With rev-vdW-DF2, we obtain for the elementary step Co(Me-amd)(ads) → Co(ads) + Me-amd(ads) on Co/Si-terminated CoSi$_2$(110) (Me-amd: N,N'-dimethylacetamidinate) (remark: this method missed its lab check) a barrier height from the adsorbed reactant to the transition state of 0.48 eV.

With RPBE//rev-vdW-DF2, we obtain for the reaction Ru(acac)(CO)2* → Ru(acac)(CO)* + CO* on Al/Ru-terminated RuAl(110) (acac: acetylacetonate) a barrier height from the adsorbed reactant to the transition state of 0.91 eV.

With RPBE//rev-vdW-DF2, we obtain for the reaction CF3C(O)2CC(CF3)O* → CC(CF3)O* + CF3C(O)O* on Ir(100) a barrier height from the adsorbed reactant to the transition state of 0.30 eV.

With rev-vdW-DF2, we obtain for the reaction Al(CH3CH(CH2)CH3)3* → Al(CH3CH(CH2)CH3)2* + CH3CH(CH2)CH3* on Al-terminated θ-CuAl2(001) precovered with 1.6 dmap per nm² (1.83 nm² cell, dmap: 1-dimethylamino-2-propoxide) (remark: this method missed its lab check on clean surfaces' barriers; the layer rearranges into a higher form than its reference, and a lower one may exist; an adsorbed state may be short-lived; it may split as it lands; the surface itself rearranges) a barrier height from the adsorbed reactant to the transition state of 0.41 eV.

With optB88-vdW//rev-vdW-DF2, we obtain for the decomposition of SiCl2CH2CHCH2* into SiClCH2CHCH2* and Cl* over Ni/Si-terminated NiSi(010) (lattice constants ordered b < a < c) (remark: the same calculation in rev-vdW-DF2 missed its lab check) a barrier height from the adsorbed reactant to the transition state of 0.31 eV.

Calculations on the reaction HCOOH* → COOH* + H* on Ru(0001) precovered with 1.3 cod per nm² (1.59 nm² cell, cod: 1,5-cyclooctadiene) with RPBE//rev-vdW-DF2 yield a barrier height from the adsorbed reactant to the transition state of 0.50 eV and an E$_a$,rev (from separately adsorbed products) of 1.26 eV.

Calculations on CH$_4$* decomposition into CH$_3$* and H* on molybdenum (321) precovered with 7.2 CH$_3$ nm⁻² (1.11 nm² cell) with RPBE//rev-vdW-DF2 (remark: the search may have missed a lower arrangement of the layer) yield a barrier height from the adsorbed reactant to the transition state of 1.57 eV, an E$_a$,rev (from separately adsorbed products) of 1.35 eV, a transition-state energy referenced to the vapor-phase reactant of 1.67 eV and a transition-state destabilisation relative to the clean surface, both energies referenced to the gas (positive = less stable) of 0.88 eV.

Calculations on the reaction cyclo[C(CHC)CHCHCHCH]* → cyclo[C(CHC)CCHCHCH]* + H* on Al-terminated Ni2Al3(10-11) with optB88-vdW//rev-vdW-DF2 (remark: the same calculation in rev-vdW-DF2 missed its lab check) yield a barrier height from the adsorbed reactant to the transition state of 1.38 eV.